Calculated properties

[PBEsol ΔSCF on r2SCAN+rVV10 geometries] clean (001)-oriented C54 TiSi2 surface, Mo atom (in F4Mo; bonded to 4 F, and to 2 Si of the surface) of reacted MoF6 (split into F4Mo (on Si and Ti) and 2 × F (on Ti)), 0.64 nm⁻² coverage (remark: not checked against measurements; the thin slab distorts; the surface is metastable, as it has a lower form; other products may be lower; less sure for a transition metal in a compound): Mo 3d5/2 binding energy shift relative to Mo bonded to 6 F in gas-phase MoF6, with the work function of the adsorbate-free surface added = -10.06 eV
[rev-vdW-DF2] C2H2 on the (211) surface of rhodium: shortest C–Rh bond length between adsorbate and surface = 2.07 Å, adsorbate C–H bond length = 1.10 Å, intramolecular C–C bond length of the adsorbed species = 1.43 Å
[CCSD(T)//ωB97X-D3(BJ)] gaseous CF3COOH, name: trifluoroacetic acid (remark: not checked against measurements; the ion is at best metastable): anion VDE = 1.10 eV
[ωB97M-V//PBE0-D3(BJ)] gas-phase reaction N2H4 → NH2NH + H (remark: not checked against measurements): ΔH_298K of reaction = 339.6 kJ mol⁻¹